According to transition-state theory on rev-vdW-DF2//r2SCAN+rVV10, the reaction Hf(NMe2)4 → C8H23HfN4* + H* (by C-H scission; Hf(NMe2)4 = tetrakis(dimethylamido)hafnium) at a full inhibitor layer of pyrrole (bound by pyrrole → C4H4N* + ½ H2; 4.7 per nm²) on bare W(110) surface (cell footprint 1.48 nm², gas pressure set to 10 Pa) (remark: not checked against measurements; a product has no bond to the surface, and might desorb; an unconfirmed saddle; assumes that the H is carried off; with estimated vibrations) has a log10 of the net turnover frequency in s⁻¹ at 150 °C, neglecting competing reactions of -18.7, a log10 of the net turnover frequency in s⁻¹ at 250 °C, neglecting competing reactions of -16.4 and a log10 of the net turnover frequency in s⁻¹ at 350 °C, neglecting competing reactions of -14.9.
According to transition-state theory on HSE06-D3(BJ)//r2SCAN+rVV10, the reaction [CHO2]* + MoO2Cl2 → Cl* + [CHO2]MoO2Cl at a full inhibitor layer of HCOOH (bound by HCOOH + OH* → CHO2* + H2O; 4.1 per nm²), less one molecule per cell, on a-SiO2 (4.1 OH/nm²) (cell footprint 1.45 nm², gas pressure set to 10 Pa) (remark: not checked against measurements; one patch of a glass that a learned potential made; the slab has a lower form; with estimated vibrations) has a log10 of the net turnover frequency in s⁻¹ at 250 °C, neglecting competing reactions of -8.2, a log10 of the net turnover frequency in s⁻¹ at 400 °C, neglecting competing reactions of -6.5 and a log10 of the net turnover frequency in s⁻¹ at 550 °C, neglecting competing reactions of -5.5.
According to transition-state theory on optB88-vdW//r2SCAN+rVV10, the reaction MoCl5 → MoCl4* + Cl* on Ru(0001), with a full layer of H in fcc hollows (1.01 nm² cell, gas at 10 Pa) (remark: r2SCAN+rVV10 missed its lab check on sticking probabilities; another reaction may be faster; crowded by its periodic images; the adsorbed molecule is an ion; the product can fall back, so it assumes a further step that takes 1 s) has a log10 of the net turnover frequency in s⁻¹ at 150 °C, neglecting competing reactions of -4.3, a log10 of the net turnover frequency in s⁻¹ at 250 °C, neglecting competing reactions of -5.9, a log10 of the net turnover frequency in s⁻¹ at 350 °C, neglecting competing reactions of -7.0 and a log10 of the net turnover frequency in s⁻¹ at 450 °C, neglecting competing reactions of -7.8.
According to transition-state theory on ωB97M-V//r2SCAN+rVV10, the reaction O-H* + HfCl4 → O-HfCl3* + HCl at a full inhibitor layer of ethanol (bound by EtOH + OH* → C2H5O* + H2O; 5.4 per nm²) on a-Al2O3 (7.2 OH/nm²) (cell footprint 1.11 nm², gas pressure set to 10 Pa) (remark: not checked against measurements; one patch of a glass that a learned potential made; the slab has a lower form; with estimated vibrations) has a log10 of the net turnover frequency in s⁻¹ at 150 °C, neglecting competing reactions of 1.7, a log10 of the net turnover frequency in s⁻¹ at 250 °C, neglecting competing reactions of 1.7 and a log10 of the net turnover frequency in s⁻¹ at 350 °C, neglecting competing reactions of 1.4.
At the transition-state theory on r2SCAN+rVV10 level, the reaction [C6H5S]* + Ru(tmm)(CO)3 → [C6H5S]Ru(tmm)(CO)2* + CO (Ru(tmm)(CO)3 = tricarbonyl(trimethylenemethane)ruthenium) at a full inhibitor layer of benzenethiol (bound by PhSH + NH2* → C6H5S* + NH3; 3.4 per nm²) on a-Si3N4 with an areal density of 4.3 per nm² for NH2 and 4.3 per nm² for NH (cell footprint 1.16 nm², gas pressure set to 10 Pa) (remark: not checked against measurements; a higher saddle may lie on the way; an unconfirmed saddle; its edge-sharing tetrahedra may be unusually reactive; one patch of a glass that a learned potential made; the slab has a lower form; with estimated vibrations) shows a log10 of the net turnover frequency in s⁻¹ at 150 °C, neglecting competing reactions of -32.1, a log10 of the net turnover frequency in s⁻¹ at 250 °C, neglecting competing reactions of -26.0 and a log10 of the net turnover frequency in s⁻¹ at 350 °C, neglecting competing reactions of -21.9.
According to transition-state theory on optB88-vdW//r2SCAN+rVV10, the reaction O-[C3H9Si]* + Hf(NMe2)4 → O-Hf(NMe2)3* + [C3H9Si]NMe2 (Hf(NMe2)4 = tetrakis(dimethylamido)hafnium) at a full inhibitor layer of hexamethyldisilazane (bound by SiMe3(NHSiMe3) + H* → SiC3H9* + SiC3H11N; 2.5 per nm²) on a-HfO2 (6.7 OH/nm²) (cell footprint 1.19 nm², gas pressure set to 10 Pa) (remark: not checked against measurements; an unconfirmed saddle; one patch of a glass that a learned potential made; other bonds change too; with estimated vibrations) has a log10 of the net turnover frequency in s⁻¹ at 150 °C, neglecting competing reactions of -17.4, a log10 of the net turnover frequency in s⁻¹ at 250 °C, neglecting competing reactions of -15.6 and a log10 of the net turnover frequency in s⁻¹ at 350 °C, neglecting competing reactions of -14.4.
At the transition-state theory on optB88-vdW//r2SCAN+rVV10 level, the reaction Mo(CO)6 → Mo(CO)5* + CO* at a full inhibitor layer of CF3COOH (bound by CF3COOH → C2OF3* + O* + ½ H2; 3.9 per nm²) on bare Mo(110) surface (cell footprint 1.54 nm², gas pressure set to 10 Pa) (remark: not checked against measurements; from a constrained structure, not a true saddle; the product can fall back, so it assumes a further step that takes 1 s; with estimated vibrations) shows a log10 of the net turnover frequency in s⁻¹ at 150 °C, neglecting competing reactions of -14.0, a log10 of the net turnover frequency in s⁻¹ at 250 °C, neglecting competing reactions of -14.3 and a log10 of the net turnover frequency in s⁻¹ at 350 °C, neglecting competing reactions of -14.4.